{"formula": "iridium", "sg": "Fm-3m", "case": "Os diffusion via vacancies, on the Ir sublattice, in a pair with one Ir vacancy", "xc": "optB86b-vdW on r2SCAN geometries", "Os magnetic moment at the saddle point [μ_B]": 0}